A surface O atom (bonded to Si, and to B of the adsorbate; accepting an H bond from O; 0.7 Å below the adsorbate-free surface's top heavy atom) beside reacted BH3 (split into BH2 (on O) and H (on Si)) on a-SiO2 functionalized with OH at 4.1 groups/nm² (surface coverage 0.69 nm⁻²) was studied in r2SCAN ΔSCF on r2SCAN+rVV10 geometries (remark: its lab check passed, but had no case like this; one small patch, and a learned potential made the glass; the surface is metastable, as it has a lower form; other products may be lower), where its core-level O 1s binding energy (from the vacuum level of the adsorbate-free surface, calibrated to one measured line) equals 538.89 eV, its core-level O 1s binding-energy shift (relative to the substrate's own line) equals 0.68 eV, its initial-state part of the O 1s shift (relative to the substrate's own line) equals 0.65 eV and its final-state (screening) part of the O 1s shift (relative to the substrate's own line) equals 0.03 eV.
A surface O atom (bonded to 2 Hf; accepting an H bond from N; 1.4 Å below the adsorbate-free surface's top heavy atom) beside reacted Hf(NMe2)4 (turned into C8H25HfN4 (with H from the slab, on Hf and O)) on a-HfO2 functionalized with OH at 6.7 groups/nm² (surface coverage 0.84 nm⁻²) was studied in HSE06 ΔSCF on r2SCAN+rVV10 geometries (remark: its lab check passed, but had no case like this; one small patch, and a learned potential made the glass; other products may be lower), where its core-level O 1s binding energy (from the vacuum level of the adsorbate-free surface, calibrated to one measured line) equals 534.21 eV and its core-level O 1s binding-energy shift (relative to the substrate's own line) equals -0.14 eV.